ZnGa2S4 in P-42m
functional: r2SCAN meta-GGA
modulus of rigidity (G): 35 GPa
Young's modulus of elasticity: 87 GPa

Nd₃BiO₆ in R-3, No. 148
functional: r2SCAN meta-GGA
modulus of rigidity (G): 47 GPa
Young's modulus of elasticity: 126 GPa

barium bromide chloride in P4/nmm, No. 129
functional: r²SCAN+rVV10
modulus of rigidity (G): 14 GPa
Young's modulus of elasticity: 38 GPa

Mg₃Ni₄Si₄N₃ in I4/mmm, No. 139
functional: r2SCAN meta-GGA
modulus of rigidity (G): 63 GPa
Young's modulus of elasticity: 166 GPa

ZrSiSb in P4/nmm, No. 129
functional: r2SCAN meta-GGA
modulus of rigidity (G): 88 GPa
Young's modulus of elasticity: 209 GPa

HfTi₂N₂ in C2/m, No. 12
functional: r2SCAN meta-GGA
modulus of rigidity (G): 130 GPa
Young's modulus of elasticity: 326 GPa

Eu₂Co₂I in P6₃/mmc, No. 194
functional: r2SCAN meta-GGA
modulus of rigidity (G): 27 GPa
Young's modulus of elasticity: 67 GPa

Hg₈Cd₁₅TcSe₁₆S₈ in P1, No. 1
functional: r²SCAN+rVV10
modulus of rigidity (G): 13 GPa
Young's modulus of elasticity: 37 GPa